DFT (r2SCAN) gives BaCaCuO3 in C2/m, monoclinic a formation enthalpy of -2.28 eV/atom.